{"compound": "4H-SiC", "system": "pair made of a substitutional beryllium impurity at the silicon site and a substitutional scandium impurity at the silicon site (BeSi–ScSi), 4H polytype, charge -2, spin 1/2, on the hexagonal site of Si and the quasi-cubic site of Si, about Cs symmetry, nucleus: C with 4 Si at 1.86 to 1.91 Å, 2.81 Å from the atom with the most spin, mean of 2 alike", "method": "DD-PBE0 on HSE06 geometries", "A_iso(¹³C) [MHz]": 15.9, "axial component b of the carbon-13 hyperfine tensor (A∥ = a + 2b) [MHz]": 4.97, "net spin within the atom's Voronoi cell [electrons]": 0.045}
{"compound": "diamond (C)", "system": "pair made of a substitutional silicon atom and the carbon self-interstitial (Si_C–C_i), charge +1, spin 1/2, about Cs symmetry, nucleus: C with 4 C at 1.51 to 1.55 Å, 2.3 Å from the atom with the most spin, mean of 2 alike", "method": "r2SCAN on HSE06 geometries", "remark": "in a test radical the isotropic part was over 25% off the all-electron value", "A_iso(¹³C) [MHz]": 34.3, "axial component b of the carbon-13 hyperfine tensor (A∥ = a + 2b) [MHz]": 4.66}